{"compound": "In0.25Al0.75As0.75Sb0.25/In0.3125Al0.4375Ga0.25As on InP(001)", "method": "HSE06 + spin-orbit coupling", "conduction band offset Ec(In0.3125Al0.4375Ga0.25As) − Ec(In0.25Al0.75As0.75Sb0.25) [eV]": -0.402, "valence band offset Ev(In0.25Al0.75As0.75Sb0.25) − Ev(In0.3125Al0.4375Ga0.25As) [eV]": 0.088, "calculated band gap of In0.25Al0.75As0.75Sb0.25 [eV]": 1.589, "calculated band gap of In0.3125Al0.4375Ga0.25As [eV]": 1.275}